First-principles data

Compound	Space group	System	Functional	Remark	Surface energy [J/m²]
LaScP (100)	I4/mmm	8.3-Å-thick slab	r2SCAN	-	1.05
LaTaGe	P4/nmm	(100) surface, 10.1 Å film	MACE-MPA-0 (machine-learned potential)	-	1.33
ScPtGaAl (010)	Cmc2₁	9.7-Å-thick slab	optB88-vdW	doubtful: it includes the strain energy of another functional's geometry	1.55
YPt₂Si (100)	Pnma	7.3-Å-thick slab	BLYP	doubtful: it includes the strain energy of another functional's geometry	1.33
Sc₃PtNi₂ (101)	P4/mmm	12.0-Å-thick slab	HISS	doubtful: it includes the strain energy of another functional's geometry	1.77
Ga₃AlN₂P₂ (112̄0)	R3m	5.3-Å-thick slab	r²SCAN+SOC	doubtful: it includes the strain energy of another functional's geometry	0.82
Sc2RhPd	P4/mmm	(110) surface, 6.8 Å film	vdW-DF-cx	doubtful: it includes the strain energy of another functional's geometry	1.75
LaPb (001)	I4₁/amd	5.5-Å-thick slab	r2SCAN	-	0.52
Ba₄Bi₂O (100)	I4mm	13.0-Å-thick slab	PBEsol	-	0.60
KMnCl₃ (100)	P4/mbm	10.3-Å-thick slab	PET-OMat-S (machine-learned potential)	not the ground state	0.13
YAgCuIn (110)	F4̄3m	4.8-Å-thick slab	HSE06	doubtful: it includes the strain energy of another functional's geometry	1.07
Sc₂MnRh₃ (010)	Cmmm	19.7-Å-thick slab	PET-OMat-S (machine-learned potential)	-	1.58
Pd₄Te (110)	P4̄2₁c	3.8-Å-thick slab	r2SCAN	-	1.29
TiW (110)	Cmme	3.9-Å-thick slab	EAM (force field)	-	2.24
ZrCu2Ga	Fm-3m	(110) surface, 8.7 Å film	LDA	doubtful: it includes the strain energy of another functional's geometry	1.93
Cs2BaCd2Te4	C2/m	(010) surface, 9.4 Å film	SCAN+rVV10	doubtful: it includes the strain energy of another functional's geometry	0.43
Co₃PdNi₂ (101)	P4/mmm	7.3-Å-thick slab	r2SCAN	doubtful: it includes the strain energy of another functional's geometry	2.21
NbIr₈ (110)	I4/mmm	5.8-Å-thick slab	PBEsol	-	3.16
MgTiAu₄ (110)	P4/mmm	7.2-Å-thick slab	PBEsol	-	1.16
CaLaCo₄As₄ (101)	P4/mmm	3.7-Å-thick slab	PBEsol+SOC	-	1.20
La₂Y₄Sn₃O₂ (101)	I4/mmm	13.7-Å-thick slab	vdW-DF2	doubtful: it includes the strain energy of another functional's geometry	0.91
Ti3Ru3Ni2Al2	Amm2	(010) surface, 6.2 Å film	HSE06	doubtful: it includes the strain energy of another functional's geometry	2.43
TaFe (110)	Pm3̄m	8.6-Å-thick slab	HSE06	doubtful: it includes the strain energy of another functional's geometry	2.83
Ir4Ni	R-3m	(10-11) surface, 4.6 Å film	HSE06	doubtful: it includes the strain energy of another functional's geometry	3.09
TiFePt₂ (100)	I4/mmm	5.8-Å-thick slab	WC	doubtful: it includes the strain energy of another functional's geometry	2.79
IrGa₂O₆ (100)	Pnnm	9.0-Å-thick slab	r2SCAN	-	0.85
AuInSn2	R3m	(11-20) surface, 6.5 Å film	r2SCAN	-	0.39
AuSnBi (110)	F4̄3m	9.7-Å-thick slab	vdW-DF-C09	-	0.74
CaYSeS	R3m	(11-20) surface, 5.9 Å film	HSE06	doubtful: it includes the strain energy of another functional's geometry	0.97
PbSnSTe (110)	P2₁/m	11.0-Å-thick slab	TM	doubtful: it includes the strain energy of another functional's geometry	0.29
Pt₅Ag₄ (110)	I4/mmm	12.0-Å-thick slab	r2SCAN	-	1.45
MgPtAgGa (110)	F4̄3m	6.7-Å-thick slab	PBEsol	-	0.99